Simulation summary

Q: What does PET-MAD-S 1.6 (machine-learned potential) give for TiSnO4 (space group Pnc2) (-0.8% uniaxial strain along [010])?
A: The total energy per atom referenced to zero strain is 0.358 meV atom⁻¹ and the uniaxial stress (+ tensile, − compressive) is -1.288 GPa.

Q: What does GFN1-xTB (tight binding) give for InGa3N4 (space group Cm, #8) (+1% biaxial strain in the (100) plane, other dimensions held)?
A: The total energy per atom referenced to zero strain is 1.880 meV atom⁻¹ and the mean in-plane stress (negative in compression) is 2.094 GPa.

Q: What does PET-OMat-S (machine-learned potential) give for Ge2N2O (space group Cmc21, #36) (-3% biaxial strain in the (010) plane, other dimensions held)?
A: The total energy per atom referenced to zero strain is 17.56 meV atom⁻¹ and the mean in-plane stress (negative in compression) is -6.907 GPa.

Task: estimate the MACE-MPA-0 (machine-learned potential) result for Hf3Zr2N5 (space group R-3m, #166) (-0.75% biaxial strain in the (0001) plane).
Answer: total energy per atom referenced to zero strain 1.771 meV atom⁻¹ and mean in-plane stress (negative in compression) -3.201 GPa